DFT results

r2SCAN+rVV10 gives C15 MgCu2(111) on cubic BaF2(111) a shortest interfacial contact distance of 2.00 Å and an interface dipole (ID) of 1.66 eV.
r2SCAN+rVV10 predicts that hexagonal Zn(0001) on cubic LaAlO3(110) has a shortest interfacial contact distance of 2.04 Å and an interface dipole (ID) of 0.94 eV.
r2SCAN+rVV10 gives orthorhombic Ru2Si(001) on cubic SrTiO3(110) a shortest interfacial contact distance of 1.67 Å and an interface dipole (ID) of 0.50 eV.
r2SCAN+rVV10 predicts that tetragonal YSi2(001) on cubic MgRh2O4(100) has a shortest interfacial contact distance of 1.68 Å and an interface dipole (ID) of -0.95 eV.
r2SCAN+rVV10 predicts that cubic HoTl(100) on rock-salt KI(100) has a shortest interfacial contact distance of 3.29 Å and an interface dipole (ID) of 2.03 eV.
r2SCAN+rVV10 gives hexagonal LaZn5(0001) on rhombohedral RhF3(01-12) a shortest interfacial contact distance of 2.24 Å and an interface dipole (ID) of -3.81 eV.
r2SCAN+rVV10 gives monoclinic MoO2(010) on orthorhombic LaGaO3(110) a shortest interfacial contact distance of 1.91 Å and an interface dipole (ID) of 2.43 eV.
r2SCAN+rVV10 gives β′-NbRu(101) on cubic SrTiO3(110) a shortest interfacial contact distance of 1.91 Å and an interface dipole (ID) of 0.39 eV.